Within DFT-PBEsol, the strontium platinum lead germanide SrPt$_{2}$PbGe (P4/nmm) (remark: without LO-TO splitting) is found to have a maximum zone-center phonon frequency (no LO-TO splitting) of 234 1/cm.
Within vdW-DF3-opt2, ordered Na$_{0.75}$Li$_{0.25}$O (Amm2) is found to have an atomic volume of 13.9 Å^3/atom.
Within DFT-PBEsol, the yttrium scandium indium nitride YSc$_{2}$InN (P4/mmm) (-1.5% isotropic strain within the (100) plane) is found to have a density of states within about 0.2 eV of the Fermi energy of 0.440 states/eV per atom, a strain-induced change in total energy of 6.598 meV per atom and a half-trace of the in-plane stress tensor (compression negative) of -3.780 GPa.
Li$_{2}$MgNa$_{2}$Te$_{4}$Zn (Cm) (under uniaxial strain of +3.6% in the [010] direction) was studied in PBE0, where its calculated direct band gap equals 2.503 eV.
BaZrO3 (P21/m) (on the lattice of BaTiO3) was studied in DFT-PBEsol, where its harmonic average of the effective mass of holes over crystal directions equals 1.702 m_e.
Within DFT (LDA), C$_{10}$H$_{10}$Br$_{2}$N$_{2}$ (P-1) (2 GPa) is found to have an electron band mass of 2.00 m_e.
the yttrium platinum boride Y$_{2}$Pt$_{6}$B (Fm-3m) was studied in DFT-HSE06, where its density of states within about 0.2 eV of the Fermi energy equals 0.605 states/eV per atom.
TiNbMoCu (Pmmm) (+1.5% biaxial strain in the (001) plane, other dimensions held) was studied in SevenNet-l3i5 (machine-learned potential), where its strain-induced change in total energy equals 7.019 meV per atom and its half-trace of the in-plane stress tensor (compression negative) equals 4.582 GPa.
MoSrCO2 (P4/mmm, tetragonal) was studied in DFT-r2SCAN, where its ρ$_{calc}$ equals 5.829 g/cm3, its average nearest-neighbour interatomic distance equals 2.173 Å, its a equals 4.010 Å, its c-axis length equals 4.032 Å and its avg. NN distance at the C site (2 neighbors) equals 2.016 Å.
Within DFT-PBEsol, the Pd-Zn compound Pd$_{5}$Zn (C2/m) is found to have a lowest zone-center optical phonon frequency (negative if imaginary) of 97.85 1/cm.
Within r2SCAN+rVV10, the manganese gallium boride MnGaB (Cmmm) is found to have a density of states within about 0.2 eV of the Fermi energy of 0.365 states/eV per atom.
Sn2NbVO8F2 (Cm) was studied in HSE12s, where its calculated energy gap equals 5.20 eV.